Computed values

## V5Au (space group Cmmm)
r2SCAN results
Curie Weiss temperature: -729 K

## MoS<sub>3</sub>SeW (space group P-6m2, no. 187)
r2SCAN+rVV10 results
electrons per atom (filled shells, W 5d): 4.9
electrons per atom (filled shells, Mo 4d): 5.2
band centre from the valence band top (filled shells, Mo 4d): -3.35 eV
electrons per atom (filled shells, Se 4p): 4.2
band centre from the valence band top (filled shells, Se 4p): -3.41 eV
electrons per atom (filled shells, S 3p): 4.3

## As<sub>3</sub>P<sub>2</sub>SY<sub>6</sub> (space group C2/m, no. 12)
r2SCAN results
band centre from the Fermi level (filled shells, P 3p): -2.97 eV
electrons per atom (filled shells, S 3p): 4.7
band centre from the Fermi level (filled shells, S 3p): -4.89 eV

## GeInO<sub>3</sub> (space group P-31m, no. 162)
r2SCAN results
electrons per atom (filled shells, Ge 4p): 1.3
band centre from the valence band top (filled shells, Ge 4p): -4.01 eV
electrons per atom (filled shells, O 2p): 5.0
band centre from the valence band top (filled shells, O 2p): -2.86 eV

## Ba<sub>4</sub>BiBr<sub>2</sub>P (space group P2/m, no. 10)
r2SCAN + spin-orbit coupling results
valence spin splitting: 0.00 meV
valence spin splitting coefficient α: 0.00 eV Å
conduction spin splitting: 0.00 meV
conduction spin splitting coefficient α: 0.00 eV Å

## Tl-1212 Cu<sub>2</sub>O<sub>7</sub>Sr<sub>2</sub>TlY
r2SCAN results
net moment: 0.00 μB/atom

## MnZn (space group P4/nmm, no. 129)
r2SCAN results
colour CIELAB (L*): 74
colour CIELAB (a*): 4
colour CIELAB (b*): -3
colour CIELAB (C*): 5

## K<sub>3</sub>Se<sub>3</sub>Si (space group C2/m, no. 12)
r2SCAN+rVV10 results
nearest neighbours (Si–Se): 2.28 Å
nearest neighbours (K–Se): 3.24 Å

## In<sub>2</sub>Mg<sub>5</sub>Rh (space group I4/mmm, no. 139)
r2SCAN results
wavelength (dip in reflectance): 460 nm
reflectance (dip in reflectance): 68 %

## Al<sub>2</sub>Mg<sub>3</sub>Se<sub>6</sub> (space group R3, no. 146)
r2SCAN+rVV10 results
volume: 26.1 Å³/atom

## GeIr<sub>4</sub>Sb<sub>3</sub>Sr<sub>2</sub> (space group P-4m2, no. 115)
r2SCAN results
mean Bader charge (Sr): 1.41 e
mean Bader charge (Ir): -1.06 e
mean Bader charge (Ge): 0.28 e
mean Bader charge (Sb): 0.37 e

## AlPd<sub>5</sub>Si (space group P4/mmm, no. 123)
r2SCAN results
plasma frequency: 5.25 eV
rms Fermi velocity: 7.85 ×10⁵ m/s
resistivity times mean free path: 14.5 ×10⁻¹⁶ Ω m²
lowest plasma frequency: 5.03 eV
highest plasma frequency: 5.67 eV
resistivity times mean free path along best axis: 12.1 ×10⁻¹⁶ Ω m²

## In<sub>3</sub>Mg<sub>2</sub>Ni (space group Cmcm, no. 63)
r2SCAN results
reflectance (450 nm): 70 %
reflectance (550 nm): 66 %
reflectance (633 nm): 65 %
reflectance (650 nm): 64 %

## CrOPSi (space group P4/nmm, no. 129)
r2SCAN results
field gradient Vzz (Cr): 0.92 ×10²¹ V/m²
field gradient's asymmetry (Cr): 0.28
quadrupole coupling size (Cr): 3.32 MHz
highest NQR line (Cr): 1.68 MHz
field gradient Vzz (Si): -1.53 ×10²¹ V/m²
field gradient's asymmetry (Si): 0.15

## Mo<sub>2</sub>VW (space group P4/mmm, no. 123)
r2SCAN results
resistivity times mean free path along worst axis: 8.73 ×10⁻¹⁶ Ω m²

## InMgRh (space group P4<sub>2</sub>/mmc, no. 131)
r2SCAN results
shear modulus: 50.1 GPa
Young's modulus: 128 GPa
Poisson ratio: 0.28
density: 6.63 g/cm³
hydrostatic bulk modulus: 95.5 GPa
universal anisotropy index: 0.59

## Cl<sub>7</sub>K<sub>2</sub>Np (space group C2/c, no. 15)
r2SCAN+U results
mean Bader basin volume (K): 21.9 Å³
mean Bader basin volume (Np): 17.1 Å³
mean Bader basin volume (Cl): 32.4 Å³

## CeCuNTe (space group P4/nmm, no. 129)
r2SCAN results
quadrupole coupling size (N): 0.298 MHz
highest NQR line (N): 0.223 MHz
field gradient Vzz (Te): 6.17 ×10²¹ V/m²
field gradient's asymmetry (Te): 0.00

## PS<sub>5</sub>Y<sub>6</sub> (space group C2/m, no. 12)
r2SCAN results
reflectance (450 nm): 6 %
reflectance (550 nm): 65 %
reflectance (633 nm): 82 %
reflectance (650 nm): 84 %

## Cu<sub>2</sub>NiRh (space group P4mm, no. 99)
r2SCAN results
field gradient Vzz (Ni): -0.75 ×10²¹ V/m²
field gradient's asymmetry (Ni): 0.00
quadrupole coupling size (Ni): 2.96 MHz
highest NQR line (Ni): 1.48 MHz
field gradient Vzz (Rh): -1.64 ×10²¹ V/m²
field gradient's asymmetry (Rh): 0.00

## Ti4MnIr5 (space group P4/mmm)
r2SCAN results
states at the Fermi level: 0.74 per eV per atom

## Rb3PbMn2Br9 (space group P-3m1)
r2SCAN+U+rVV10 results
nearest neighbours (Mn–Br): 2.64 Å
nearest neighbours (Pb–Br): 2.93 Å
nearest neighbours (Rb–Br): 3.79 Å

## NH4OCN (space group P4/nmm)
r2SCAN+rVV10 results
computed band gap: 5.12 eV

## InN<sub>2</sub>SnZr<sub>4</sub> (space group P-6m2, no. 187)
r2SCAN results
reflectance (450 nm): 55 %
reflectance (550 nm): 53 %
reflectance (633 nm): 53 %
reflectance (650 nm): 53 %

## PdRh<sub>4</sub>Ta<sub>3</sub> (space group Pmma, no. 51)
r2SCAN results
absorption of a small sphere in water (400 to 700 nm): 10 μm²/μm³
absorption of a small sphere in water (700 to 1350 nm): 3.8 μm²/μm³

## P<sub>2</sub>S<sub>3</sub>Sc<sub>6</sub>Sn (space group C2/m, no. 12)
r2SCAN results
permittivity at 633 nm (ε1): 4.1
permittivity at 633 nm (ε2): 11

## sodium metaplumbate (space group C2/m, no. 12)
r2SCAN results
field gradient Vzz (Pb): 5.97 ×10²¹ V/m²
field gradient's asymmetry (Pb): 0.35

## F<sub>5</sub>MoZn (space group P2<sub>1</sub>/c, no. 14)
r2SCAN+U results
volume: 13.6 Å³/atom

## ordered Mg<sub>2</sub>Ga<sub>0.5</sub>Al<sub>0.5</sub> (space group Amm2, no. 38)
r2SCAN results
mean Bader basin volume (Mg): 9.3 Å³
mean Bader basin volume (Ga): 39.6 Å³
mean Bader basin volume (Al): 42.4 Å³

## La<sub>2</sub>PSr (space group R-3m, no. 166)
r2SCAN+rVV10 results
unscreened plasma energy of free electrons: 1.83 eV
least unscreened plasma energy over polarisations: 1.15 eV
lowest plasmon: 10.12 eV
plasmonic quality −ε1/ε2 at 633 nm: 0.27
sunlight absorbed by an opaque piece: 56 %
daylight through a 10 nm film: 61 %

## Sr3Ga4 (space group Cmcm)
r2SCAN results
states at the Fermi level per eV per atom of its element (Sr 4d): 0.51
states at the Fermi level per eV per atom of its element (Ga 4s): 0.044
states at the Fermi level per eV per atom of its element (Ga 4p): 0.48

## F<sub>6</sub>PbRb<sub>2</sub>Tl (space group C2, no. 5)
r2SCAN shifted to the HSE06 gap results
computed onset above band gap: 0.35 eV
onset of direct absorption at 10 per μm: 1.17 eV
direct absorption at 589 nm: 0.0088 per μm
efficiency of an ideal solar cell 0.5 μm thick by direct absorption: 15.4 %